DFT results

## Pt4Ti4Ge3Si [Pmm2]
DFT-PBEsol results
remark: doubtful
relative permittivity εr (electronic contribution, averaged over directions): 18.87
direction-averaged lattice contribution to the thermal conductivity at 300 K: 24.00 W/m-K
average lattice thermal conductivity of the isotopically pure crystal at 300 K: 24.47 W/m-K
directionally averaged long-wavelength refractive index: 4.344

## TiCa2O4 [I4/mmm]
PET-OMAD-S+D3(BJ) (machine-learned potential) results
volume per atom: 12 Å³ per atom

## Cd4SSeTe2 [P-42m]
DFT (LDA) results
E_f: -0.5 eV per atom

## AuCs2Br [R3m]
RS-DDH results
theoretical lowest direct bandgap: 4.731 eV